Simulation summary

Within LDA, high quartz (SiO2) (uniaxial [1-100] strain of +4.5%) (remark: doubtful) is found to have a directionally averaged hole effective mass (harmonic mean) of 2.555 mₑ.

tetragonal mercury bromide (HgBr) [I4/mmm, No. 139] was studied in optB88-vdW, where its directionally averaged hole effective mass (harmonic mean) equals 0.680 mₑ.

orthorhombic HgZn3Se2Te2 [Pmm2, No. 25] (uniaxial [100] strain of +1%) was studied in PBEsol+D3(BJ), where its directionally averaged hole effective mass (harmonic mean) equals 0.104 mₑ.

Within r2SCAN+rVV10, LaScAl2O6 [I-42m] is found to have a directionally averaged hole effective mass (harmonic mean) of 1.074 mₑ.

Within LDA (VWN), Mg3PbF8 [Pm-3m] is found to have a directionally averaged hole effective mass (harmonic mean) of 2.113 mₑ.

monoclinic W2MoS5Se [Cm, No. 8] (uniaxial [010] strain of -1%) was studied in PBE, where its directionally averaged hole effective mass (harmonic mean) equals 0.688 mₑ.

Within GFN1-xTB (tight binding), a sheet of WMo3SSe7 (+1% biaxial strain in its plane) (remark: doubtful) is found to have a directionally averaged hole effective mass (harmonic mean) of 1.959 mₑ.

Within LDA, tetragonal Na2Pb2Cl3I3 [P-4m2, No. 115] (under 0.5 GPa pressure) is found to have a directionally averaged hole effective mass (harmonic mean) of 0.483 mₑ.

orthorhombic CdSeO4 [Cmcm, No. 63] was studied in PBE+D3, where its directionally averaged hole effective mass (harmonic mean) equals 1.701 mₑ.

Within PBE, rhombohedral GeSi6C7 [R3m, No. 160] is found to have a directionally averaged hole effective mass (harmonic mean) of 0.611 mₑ.

Within LDA, α-WO3 [P4/nmm, No. 129] ((001) biaxial strain, ε = -1.5%) (remark: doubtful) is found to have a directionally averaged hole effective mass (harmonic mean) of 1.615 mₑ.

rock salt CaO [Fm-3m, No. 225] was studied in r2SCAN, where its directionally averaged hole effective mass (harmonic mean) equals 0.884 mₑ.

Within LDA, Cs4F2ICl [P4/mnc] is found to have a directionally averaged hole effective mass (harmonic mean) of 0.971 mₑ.

In the lab, unstrained SiC (α, hexagonal, P63mc) shows a hole mass of 1 m_e. Within GFN1-xTB (tight binding), 33R-SiC (uniaxial [11-20] strain of -3%) is found to have a directionally averaged hole effective mass (harmonic mean) of 1.051 mₑ.

In experiments on BiCuSeO (P4/nmm), the hole mass is 0.8 m_e (polycrystal, 298 K, density-of-states, undoped, single parabolic band analysis with acoustic phonon scattering, Seebeck and carrier concentration). tetragonal BiCuSeO [P4/nmm, No. 129] ((110) biaxial strain, ε = -1%) was studied in r2SCAN (remark: doubtful), where its directionally averaged hole effective mass (harmonic mean) equals 0.483 mₑ.

cubic cesium rubidium indium fluoride (Cs2RbInF6) [Fm-3m, No. 225] (uniaxial [111] strain of -3%) was studied in PBE+D3(BJ) (remark: doubtful), where its directionally averaged hole effective mass (harmonic mean) equals 1.886 mₑ.